Zn substituting for Al in rhodium aluminide in Pm-3m, cubic was studied in DFT (r2SCAN), where its Bader charge of Zn equals 0.45 e, its magnetic moment of Zn equals 0 μB, its relaxation volume equals -0.3 Å³, its shortest Zn-Rh distance equals 2.60 Å and its shortest Zn-Al distance equals 2.96 Å. Zn_Ta in a-Ta4N (mean over sites) was studied in DFT (r2SCAN) (remark: a learned potential made the glass), where its Bader charge of Zn equals -0.37 e, its Bader volume of Zn equals 15.2 Å³, its magnetic moment of Zn equals 0 μB and its distance from Zn to its nearest atom equals 2.50 Å. Within DFT (r2SCAN), Zn at an interstitial site in elemental tantalum in P4_2/mnm, tetragonal is found to have a Bader charge of Zn of -0.97 e, a magnetic moment of Zn of 0 μB, a relaxation volume of 17.0 Å³ and a shortest Zn-Ta distance of 2.35 Å. An added Zn atom in CoSi2 in Fm-3m (having taken the site of one Co, which it pushed off) was studied in DFT (r2SCAN), where its Bader charge of Zn equals -0.34 e, its magnetic moment of Zn equals 0 μB, its relaxation volume equals 10.4 Å³, its shortest Zn-Si distance equals 2.43 Å and its shortest Zn-Co distance equals 2.49 Å. Within DFT (r2SCAN), P substituting for S in zinc blende ZnS (charge +3) is found to have a Bader charge of Zn (one atom 2.3 Å from the defect's centre) of 0.86 e, a Bader charge of Zn (one atom 2.4 Å from the defect's centre) of 0.88 e, a Bader charge of S (one atom 2.6 Å from the defect's centre) of -0.79 e, a Bader charge of S (one atom 2.8 Å from the defect's centre) of -0.79 e, a Bader charge of Zn (one atom 3.0 Å from the defect's centre) of 0.91 e and a Bader charge of Zn (one atom 3.6 Å from the defect's centre) of 0.91 e. A vacancy of Se in zinc-blende ZnSe in F-43m (charge 0, atom: Zn with 3 Se at 2.52 to 2.60 Å and 2 Zn at 2.92 to 2.93 Å, 1.9 Å from the defect) was studied in DFT (r2SCAN) (remark: the vacancy's electrons may be shared out unevenly), where its Bader charge of Zn (ground state) equals 0.55 e and its change in the Bader charge of Zn (from the perfect crystal) equals -0.25 e. Within DFT (r2SCAN), interstitial Zn diffusion in tungsten monocarbide in P-6m2, hexagonal is found to have a Bader charge of Zn (at the transition state) of 0.05 e, a magnetic moment of Zn (at the transition state) of 0 μB, a relaxation volume (at the transition state) of 15.0 Å³, a shortest Zn-C distance (at the transition state) of 1.93 Å and a shortest Zn-W distance (at the transition state) of 2.24 Å. A surface Zn atom (bonded to 3 O, and to Zn of the adsorbate; 1.4 Å below the adsorbate-free surface's top heavy atom) beside intact adsorbed ZnEt2 on hydroxylated wurtzite ZnO(0001), with 5.6 bridging OH per nm² (coverage 0.92 per nm²) was studied in r²SCAN on r²SCAN+rVV10 geometries (remark: the slab has an unscreened polarization field; at best metastable, as a reacted form is lower; a bond of the surface opens), where its Bader charge of Zn (ground state) equals 1.21 e and its Bader charge of Zn (with the core hole, counting its charge) equals 1.76 e. Within DFT (r2SCAN), Zn diffusion via vacancies in niobium subnitride in P-31m, trigonal (on Nb's site, paired with a vacancy of Nb) is found to have a Bader charge of Zn (in the lowest state) of 0.20 e, a magnetic moment of Zn (in the lowest state) of 0 μB, a relaxation volume (in the lowest state) of -5.2 Å³, a shortest Zn-N distance (in the lowest state) of 2.24 Å and a shortest Zn-Nb distance (in the lowest state) of 2.91 Å. Zn at an interstitial site in divanadium nitride in P-31m, trigonal was studied in DFT (r2SCAN), where its Bader charge of Zn equals -0.94 e, its magnetic moment of Zn equals 0 μB, its relaxation volume equals 16.9 Å³ and its shortest Zn-V distance equals 2.23 Å. Interstitial Zn diffusion in dipalladium silicide in P-62m, hexagonal was studied in DFT (r2SCAN), where its Bader charge of Zn (in the lowest state) equals 0.40 e, its magnetic moment of Zn (in the lowest state) equals 0 μB, its relaxation volume (in the lowest state) equals 15.7 Å³, its shortest Zn-Pd distance (in the lowest state) equals 2.46 Å and its shortest Zn-Si distance (in the lowest state) equals 2.61 Å.